Simulation summary

hexagonal LuCo₃B₂ (P6/mmm, hexagonal), (101̄0) face, LuCo termination above B; r²SCAN; work function 4.23 eV